DFT results

## three-step thermal ALD of Ir on the Ir(111) surface with sequential Ir(CH2CHCH2)3, O2 and NH3 exposures, doses: 10 Pa for 2 s then 100 Pa for 10 s then 100 Pa for 10 s, with 5 s purges
a mean-field microkinetic model on r2SCAN+rVV10//rev-vdW-DF2 (worse than guessing on published processes) results
remark: this model missed its lab check; the precursor already loosens a ligand as it lands; the model has no sink for the precursor's carbon, so any that stays limits growth; unlimited, CVD-like growth from an endless supply of gas, with solid C favoured
net GPC (Ir, 400 °C): 3.7 atoms/nm²